Computed values

Within DFT-HSE06, an O vacancy holding one H (charge 0; as H on metal; the missing O was bonded to 1 In and 2 Zn; nearest metals Zn at 1.7 Å, Zn at 2.0 Å, In at 2.3 Å, Zn at 3.0 Å and Zn at 3.1 Å) in amorphous indium gallium zinc oxide with an atomic ratio of In:Ga:Zn = 1:1:2 (remark: not checked against measurements; a learned potential made the glass; a separate and much higher structure than the next lower charge's) is found to have an energy relative to the mean of the two neighbouring charge states (positive if this form is never stable) of 2.17 eV.

Within r²SCAN+rVV10 on rev-vdW-DF2 geometries, an ordered monolayer of the phosphonic acid C4H11O3P (R-PO(OH)2 → RPO3H* + H*, R = butyl, H* on a surface anion) on bare rutile TiO2(110) (3.49 molecules per nm², 2 per cell) (remark: this kind of calculation missed its lab check; sensitive to the slab's thickness; such changes were mostly too negative; protons moved, so the layer isn't quite the equation's product) is found to have a change in work function on coating (the step in the vacuum level, with no band bending) of -1.45 eV.

Within r²SCAN-D4//ωB97X-D3(BJ), Pt(CH₃)₂(CO)₂ + H₂O → PtH(CH₃)₂(OH)(CO)₂ (gas phase, oxidative addition) (remark: the same calculation in ωB97M-V missed its lab check on activation energies) is found to have an activation enthalpy at 298 K (from separated reactants, singlet path) of 251.0 kJ/mol.

the surface step H₂O* + F* → HF* + OH* on the (100) face of iridium was studied in harmonic transition-state theory on optB88-vdW//rev-vdW-DF2 (remark: the same calculation in rev-vdW-DF2 missed its lab check on barriers; a lower minimum lies just before the saddle), where its log10 of the forward rate constant in s⁻¹ (200 °C, per site at unit coverages) equals 13.0, its log10 of the forward rate constant in s⁻¹ (300 °C, per site at unit coverages) equals 12.8 and its log10 of the forward rate constant in s⁻¹ (400 °C, per site at unit coverages) equals 12.5.

Within DFT-HSE06, a substitutional cadmium impurity at the magnesium site in ordered Mg₀.₅Zn₀.₅Se (space group P4̄m2, no. 115) (an ordered alloy, with the pure elements as reservoirs) (remark: not checked against measurements) is found to have a formation energy with Fermi level in mid gap of 1.34 eV, a most stable charge with Fermi level in mid gap of 0.00 e and a formation energy with Fermi level at valence band top (charge 0) of 1.34 eV.

an In vacancy near the heterointerface of In₀.₅Ga₀.₅As grown pseudomorphically on InP(001) (0.8 Å into the InP from interface 1, at a site bonded to 2 As + 2 P) was studied in TASK (remark: one site in one model; a metastable level in HSE06; a broken-symmetry spin state; the same calculation in HSE06 missed its lab check), where its transition level above valence band of In0.5Ga0.5As (-1/-2) equals 0.12 eV.

A Ga atom (neighbours O at 1.87, 1.90, 1.92, 1.95 and 2.09 Å; nearest metal Ga at 2.94 Å; 2.3 Å from the defect) at interstitial H (charge +1; as a hydroxyl; nearest metals Ga at 2.3 Å, Zn at 2.5 Å, Zn at 2.5 Å, Ga at 2.9 Å and Ga at 3.1 Å) in a-GaZnO (Ga:Zn = 2:1) was studied in DFT-r2SCAN (remark: not checked against measurements; a learned potential made the glass; without the cell's charged background, about 0.2 eV higher per unit of positive charge; with the core hole its sign may differ), where its initial-state Ga 1s binding-energy shift (relative to its element's mean in the defect-free film) equals 0.16 eV and its initial-state Ga 1s binding-energy shift (relative to the same atom without the defect) equals 0.65 eV.

the reaction Al(CH3CH(CH2)CH3)(acac)* → Al(CH3CH(CH2)CH3)* + acac* on Al/Cu-terminated θ-CuAl2(101) (acac: acetylacetonate) was studied in harmonic transition-state theory on optB88-vdW//rev-vdW-DF2 (remark: the same calculation in rev-vdW-DF2 missed its lab check on barriers), where its log10 of the forward rate constant in s⁻¹ (200 °C) equals -0.4, its log10 of the forward rate constant in s⁻¹ (300 °C) equals 2.2, its log10 of the forward rate constant in s⁻¹ (400 °C) equals 4.1 and its log10 of the backward rate constant in s⁻¹ (300 °C, per site at unit coverages) equals 8.3.

Within HSE06 on r²SCAN geometries, a Ga atom (neighbours O at 1.80, 1.84, 1.87 and 1.91 Å; nearest metal Zn at 3.09 Å; 4.81 Å from the defect) at an O vacancy holding one H (charge 0; as H on metal; the missing O was bonded to 3 Ga; nearest metals Ga at 1.6 Å, Ga at 2.0 Å, Ga at 2.1 Å, Zn at 3.2 Å and Zn at 3.3 Å) in a-GaZnO (Ga:Zn = 1:1) (remark: a learned potential made the glass; it may ionize in a larger cell; this form is never the stable one in HSE06) is found to have a net s spin on the atom (in its PAW sphere) of 0.002 electrons, a net p spin on the atom (in its PAW sphere) of 0.002 electrons and a net d spin on the atom (in its PAW sphere) of 0.001 electrons.

SiHI₂ adsorbed on the Br-precovered Si-terminated C54-TiSi₂(111) surface (8.8 Br/nm²) (1.36 nm² cell) was studied in rev-vdW-DF2 (remark: the surface itself rearranges; the layer rearranges into a lower form than its reference; an adsorbed state may be short-lived; the layer has a lower arrangement that the search missed; the search may have missed a lower arrangement of the layer; may include a further rebuilding of the surface; the layer is metastable), where its shortest bond from adsorbate Si to surface Si equals 2.44 Å, its longest I-Si bond length within the adsorbate equals 2.49 Å and its Si-H bond length within the adsorbate equals 1.49 Å.

the gas-phase silylation MoH2Cp2 + Si2Cl6 → MoH(SiCl3)Cp2 + SiHCl3 was studied in r²SCAN-D4//ωB97X-D3(BJ) (remark: not checked against measurements; part of the path wasn't followed, so the barrier may be higher), where its activation enthalpy at 298 K (from separated reactants, singlet path) equals 76.5 kJ/mol.

the dissociation of adsorbed CH₃OH into adsorbed CH₃ and adsorbed OH on Ru(0001) bearing 2.5 acetylacetonate ligands per nm² (1.59 nm² cell, acac: acetylacetonate) was studied in rev-vdW-DF2 (remark: this method missed its lab check on clean surfaces' barriers; the barrier may be too high, as the path starts above the reactants' lowest state; the barrier may be too low, as DFT didn't follow the whole path), where its activation barrier from the adsorbed reactant equals 1.74 eV, its reverse activation barrier from the separately adsorbed products equals 2.73 eV and its energy of the transition state relative to the gas-phase reactant equals 0.90 eV.

Within r²SCAN+rVV10, the added Zr atom (originally bonded to 6 F) carrying 2 CH3COO (the surface has 2 F fewer) on β-phase ZrF₄(100) with a single added ZrF₄ unit (1.54 nm² cell) is found to have a Bader charge of the Zr atom of 2.84 e, a total Bader charge of the ligands of -1.23 e, an outward displacement of the Zr atom of 0.20 Å, a length of the Zr atom's shortest bond to the surface of 2.12 Å and a number of the Zr atom's remaining bonds to the surface of 3.

The etch step (*N)2Si(OH)2 + H2O(g) → (*N)Si(OH)3 + *NH (H2O breaking the Si-N back bond, with a neighbouring group of the surface as the proton's relay; once the site has reacted with 1 H2O) on β-Si3N4(10-10) with 4.5 NH2 and 4.5 NH per nm² (1.32 nm² cell) was studied in r²SCAN+rVV10, where its highest occupied level of the slab (before the step, relative to vacuum) equals -5.21 eV, its lowest unoccupied level of the slab (before the step, relative to vacuum) equals -0.91 eV and its change in the cell's outward dipole (with the products adsorbed, from the surface before the step) equals 0.19 e Å.

Within r²SCAN+rVV10, one CH4 molecule in amorphous GeSe2 (at one cell's lowest site, centred 3.61 Å from the nearest atom of the undisturbed glass, closest contact H to Se 3.09 Å) (remark: not checked against measurements; a learned potential made the glass) is found to have a solution energy (from the free gas, negative if bound) of -0.30 eV and a zero-point correction to the solution energy of 0.03 eV.

the aqueous cleavage of the Si-O bond of Si(OH)2-O in the ring Si(OH)2O(SiH2O)2 (a cluster model of strained SiO2) by HO2⁻ (keeping its O-O bond) (3 further explicit waters, etchant at 1 mol/L, associative path) was studied in B3LYP-D4/C-PCM (remark: this method missed its lab check), where its Gibbs energy rise at 25 °C (between the two points that set ωB97M-V's barrier) equals 62.0 kJ/mol.